Simulation summary

| compound | symmetry | system | method | remark | result |
|---|---|---|---|---|---|
| polar orthorhombic (Pca21) HfO2 with Er on 6.25% of the cation sites and compensating vacancies on 1.56% of the O sites | - | (111) film at +2% biaxial strain, one quasi-random Hf30Er2O63 cell, uniform polarization reversal with oxygen crossing the cation planes, through Pbcm | r2SCAN+rVV10 | 4f levels left out | cell volume per cation at the saddle point 33.64 Å3; theoretical bandgap (at the transition state) 3.85 eV |
| H-terminated Ge(110) (one H per surface Ge atom) | - | etch step (*Ge)(*GeH)2GeCl + HF(g) → (*Ge)(*GeH)GeClF + *GeH2 (HF breaking the Ge-Ge chain bond), 1.36 nm² cell | r2SCAN+rVV10 | - | zero-point vibrational energy (ZPVE) correction to the barrier height from the adsorbed state -0.15 eV; transition-state ZPVE relative to that of the separated reactants -0.10 eV; zero-point energy correction to the adsorption energy prior to reaction 0.06 eV; ZPE correction to the reaction energy (separated reactants → product) 0.02 eV |
| the transition state of the gas-phase protolysis AlH2(CH3) + H2 → AlH3 + CH4 | - | singlet path | ωB97X-D3(BJ) | - | bond-forming H···C distance 1.48 Å; Mayer bond order of the forming H-C bond 0.30 |
| near-interface V_Ga at HfO₂/GaN(0001) | - | 6.1 Å into the GaN from interface 1, the Ga face, (0001), of GaN against HfO2, at a site bonded to 4 N | HSE06 | one site in one model; this method missed its lab check | isotropic part of the 14N hyperfine tensor at the atom with the largest spin, charge state -2 38.1 MHz |
| a-InGaO (In:Ga = 3:1) | - | O atom (bonded to 3 In; 2.14 Å from the defect) at interstitial H (charge +1; as a hydroxyl; nearest metals In at 2.5 Å, In at 2.7 Å, In at 2.9 Å, In at 3.0 Å and In at 3.1 Å) | LAK on r2SCAN geometries | such values missed their lab check; a learned potential made the glass | C_Q (e²qQ/h) of ¹⁷O 3.84 MHz |
| reaction Ru(acac)3(g) + 69/4 O2(g) → Ru(s) + 15 CO2(g) + 21/2 H2O(g) | - | acac: acetylacetonate | rev-vdW-DF2 | this method missed its lab check, putting depositions too far uphill | ΔEel for the reaction -70.99 eV; Gibbs free energy of reaction at 200 °C and 1 bar partial pressure of each gas -75.33 eV; Gibbs free energy of reaction at 300 °C and 1 bar partial pressure of each gas -76.28 eV; Gibbs free energy of reaction at 400 °C and 1 bar partial pressure of each gas -77.23 eV |
| hafnium silicate | I4₁/amd | complex formed by F replacing O and F replacing O (F_O–F_O), charge +1, spin 1/2, about C2 symmetry, nucleus: O with 1 Si at 1.63 Å and 2 Hf at 2.13 to 2.31 Å, 3.22 Å from the atom with the most spin, mean of 2 alike | HSE06 | this charge is never the stable one | smallest-magnitude principal value of the ¹⁷O hyperfine tensor -4.10 MHz; intermediate-magnitude principal value of the ¹⁷O hyperfine tensor -4.15 MHz; oxygen-17 hyperfine interaction tensor eigenvalue farthest from zero -7.92 MHz; core-polarisation term of the isotropic ¹⁷O HFCC 0.72 MHz |
| amorphous HfO2 with 6.7 OH per nm² | - | Hf atom (in C7H11HfN; bonded to N and 5 C, and to 3 O of the surface) of the adsorbed product of the step O-H* + O-Hf(C5H5)(NMe2)2* → (O)2Hf(C5H5)(NMe2)* + HNMe2 (earlier: HfCp(NMe2)3 binds at O-H and loses NMe2 as HNMe2), coverage 0.84 per nm² | r2SCAN ΔSCF on r2SCAN+rVV10 geometries | its lab check passed, but had no case like this; one small patch, and a learned potential made the glass; the product may have lower forms; less sure for a transition metal in a compound | Hf 4f7/2 binding energy shift relative to the substrate peak 0.05 eV; ΔBE_initial(Hf 4f7/2) vs. substrate peak 0.00 eV; Hf 4f7/2 final-state shift vs. the substrate line 0.05 eV |